AlN(0001) with a 3:4 ratio of adsorbed F to top-layer Al, Cl atom (in AlCl2; bonded to Al, and to Al of the surface) of reacted AlCl3 (split into AlCl2 (on Al and F) and Cl (on Al)), coverage 1.00 per nm² by r²SCAN+rVV10 (remark: the slab has an unscreened polarization field; other products may be lower) → d_Cl-Al 2.20 Å, Cl–Al bond length to the surface 2.30 Å, height relative to the topmost heavy atom of the surface before adsorption 0.5 Å
clean surface of Al2O3 in the amorphous phase, Cl atom (bonded to Al of the surface) of reacted HCl (split into Cl (on Al) and H (on O)), coverage 0.90 per nm² by r²SCAN+rVV10 (remark: one small patch, and a learned potential made the glass; other products may be lower) → Cl–Al bond length to the surface 2.12 Å, height relative to the topmost heavy atom of the surface before adsorption 1.9 Å
pristine NiAl(110), Cl atom (bonded to Al and 2 Ni of the surface) of reacted PCl3 (split into P (on Al and Ni) and 3 × Cl (on Al and Ni)), coverage 1.08 per nm² by r²SCAN+rVV10 (remark: other products may be lower) → Cl–Al bond length to the surface 2.33 Å, min. Cl-Ni bond length (to surface) 2.34 Å, longest Cl–Ni bond length to the surface 2.52 Å, height relative to the topmost heavy atom of the surface before adsorption 1.7 Å